First-principles data

rev-vdW-DF2 gives Bi2MgTe4 (space group R-3m) a magnetization M of 0.00 Bohr magnetons per atom.
r2SCAN+rVV10 predicts that ThOs4B4 (space group P42/n) has a magnetization M of 0.00 Bohr magnetons per atom.
HSEsol predicts that Mg24Zn8Te31Se (space group R3m) has a magnetization M of 0.00 Bohr magnetons per atom.
r2SCAN gives Cu24Al5 (space group I-43m) a magnetization M of 0.00 Bohr magnetons per atom.
r2SCANh predicts that CrCd8Ge7P16 (space group I-4) has a magnetization M of 0.06 Bohr magnetons per atom.
r2SCAN predicts that CaAl2Se4 (space group Cccm) has a magnetization M of 0.00 Bohr magnetons per atom.
r2SCAN predicts that Cu6SnO8 (space group Fm-3m) has a magnetization M of 0.00 Bohr magnetons per atom.
LDA gives ScGe3 (space group Cmcm) a magnetization M of 0.00 Bohr magnetons per atom.
r2SCAN predicts that Gd3Pt4Zn4 (space group Immm) (remark: the magnetic order is undecided) has a magnetization M of 1.98 Bohr magnetons per atom.
r2SCAN+rVV10 predicts that ordered InTe0.5Se0.5 (space group P-6m2) has a magnetization M of 0.00 Bohr magnetons per atom.
rev-vdW-DF2 gives beta-GaSe (space group P63/mmc) a magnetization M of 0.00 Bohr magnetons per atom.
r2SCAN predicts that Ti4SnSb (space group I4mm) has a magnetization M of 0.00 Bohr magnetons per atom.
r2SCAN gives Li2Fe2W3O12 (space group Pbcn) a magnetization M of 0.00 Bohr magnetons per atom.
r2SCAN+rVV10 predicts that Mg2O(OH)2 (space group P-3m1) has a magnetization M of 0.00 Bohr magnetons per atom.
r2SCAN+U predicts that GdBiCr2O8 (space group Imm2) has a magnetization M of 0.42 Bohr magnetons per atom.
r2SCAN predicts that LaCu2Al3 (space group P6/mmm) has a magnetization M of 0.00 Bohr magnetons per atom.
r2SCAN gives elpasolite Cs2LiYCl6 (space group Fm-3m) a magnetization M of 0.00 Bohr magnetons per atom.
r2SCAN predicts that Mn7C3 (space group Pnma) has a magnetization M of 0.00 Bohr magnetons per atom.
r2SCAN predicts that Cr3Ni12Zn (space group P4/mmm) has a magnetization M of 0.11 Bohr magnetons per atom.
HSE06 gives CaCu6O8 (space group Fm-3m) (remark: the magnetic order is undecided) a magnetization M of 0.13 Bohr magnetons per atom.
r2SCAN gives TcFe14Co (space group Cmmm) a magnetization M of 2.38 Bohr magnetons per atom.
HSE06 gives Na2BaGeO4 (space group I-42m) a magnetization M of 0.00 Bohr magnetons per atom.
r2SCAN predicts that ordered TaTe0.5S1.5 (space group P3m1) (remark: the magnetic order is undecided) has a magnetization M of 0.23 Bohr magnetons per atom.
PBEsol gives Lu3Pd2Ga9 (space group Immm) a magnetization M of 0.00 Bohr magnetons per atom.
r2SCAN gives LiMgPdGa (space group F-43m) a magnetization M of 0.00 Bohr magnetons per atom.
r2SCAN gives ScAsSe (space group P4/nmm) a magnetization M of 0.00 Bohr magnetons per atom.
r2SCAN+rVV10 predicts that YTiSi (space group P4/nmm) has a magnetization M of 0.15 Bohr magnetons per atom.
r2SCANh gives CaMg15Ge8Si8N32 (space group P1) a magnetization M of 0.00 Bohr magnetons per atom.
r2SCAN+rVV10 gives Cd11Zn4TaTe16 (space group Cm) (remark: the magnetic order is undecided) a magnetization M of 0.09 Bohr magnetons per atom.
r2SCAN predicts that Ti4NbIn3 (space group P4/mmm) has a magnetization M of 0.00 Bohr magnetons per atom.
PBEsol predicts that TcZn8Si7Sb16 (space group I-4) has a magnetization M of 0.00 Bohr magnetons per atom.
r2SCAN+rVV10 predicts that AgPS (space group I-4) has a magnetization M of 0.00 Bohr magnetons per atom.